ordered LaCuZn<sub>0.5</sub>Cd<sub>0.5</sub> in No. 164 | MACE-MPA-0 (machine-learned potential) | K<sub>0</sub>: 51 GPa